{"compound": "Sc2GaN3", "space_group": "No. 63", "system": "ordered Cmcm structure with 67% unlike-atom pairs", "method": "HSE06", "calculated band gap [eV]": 2.49}
{"compound": "Al4PdCa", "space_group": "No. 63", "method": "PBEsol", "volume [Å³/atom]": 18.5}
{"compound": "KAuCdSe2", "space_group": "P2/c", "method": "r2SCAN", "bulk modulus [GPa]": 22}
{"compound": "RuCrSb2", "space_group": "Pmc21", "method": "HSE06", "density of states within about 0.2 eV of the Fermi level [states/eV per atom]": 0.180, "spin polarisation near the Fermi level [%]": -16.38, "largest spin moment on one atom [μB]": 3.389}
{"compound": "SiTe2", "space_group": "No. 205", "system": "uniaxial strain ε = +0.8% along [111]", "method": "optB86b-vdW", "density of states within about 0.4 eV of the Fermi level [states/eV per atom]": 0.597}
{"compound": "stannite-type SnCdCu2S4", "system": "uniaxial strain ε = +0.5% along [110]", "method": "PET-OMat-S (machine-learned potential)", "energy relative to the unstrained cell [meV/atom]": 0.113, "uniaxial stress, positive in tension [GPa]": 0.338}
{"compound": "Pb2CaS3", "space_group": "No. 164", "method": "SevenNet-0 (machine-learned potential)", "bulk modulus [GPa]": 52}
{"compound": "Cd3MgS2Se2", "space_group": "No. 160", "method": "PBEsol", "elastic Debye temperature [K]": 211.6}
{"compound": "InAl4P4As", "space_group": "Imm2", "method": "SevenNet-l3i5 (machine-learned potential)", "shear modulus (Hill average) [GPa]": 36.22, "Young's modulus (Hill average) [GPa]": 93.12, "Poisson's ratio (Hill average)": 0.285, "Vickers hardness (empirical estimate) [GPa]": 5.469, "longitudinal speed of sound in a polycrystal [km/s]": 6.208, "transverse speed of sound in a polycrystal [km/s]": 3.402}
{"compound": "TaGaPb4O8", "space_group": "No. 65", "method": "r2SCAN", "volume [Å³/atom]": 14.4}
{"compound": "MgCd4STe4", "space_group": "No. 160", "method": "r2SCAN", "elastic constant C13 [GPa]": 28.74, "elastic constant C33 [GPa]": 70.56, "elastic constant C44 [GPa]": 12.19, "Poisson's ratio (Hill average)": 0.348, "longitudinal speed of sound in a polycrystal [km/s]": 3.447, "transverse speed of sound in a polycrystal [km/s]": 1.664}
{"compound": "Al4B3P3As4", "space_group": "No. 160", "system": "uniaxial strain ε = +0.75% along [0001]", "method": "PBEsol", "volume [Å³/atom]": 17.9}
{"compound": "SnWSe4", "space_group": "P2/m", "method": "rVV10", "volume [Å³/atom]": 25.1}
{"compound": "AlAsSiS", "space_group": "No. 156", "method": "optB88-vdW", "remark": "doubtful: it includes the strain energy of another functional's geometry", "formation energy [eV/atom]": -0.62}
{"compound": "ZnIr2Sc3", "space_group": "No. 123", "method": "HSE06", "remark": "doubtful: it includes the strain energy of another functional's geometry", "formation energy [eV/atom]": -0.99}
{"compound": "PbSrBa", "space_group": "No. 129", "method": "r2SCAN", "bulk modulus [GPa]": 23}